{"compound": "Be2GeSiP4", "space_group": "#82", "method": "SCAN0", "cell volume per atom [Å³ per atom]": 16.8}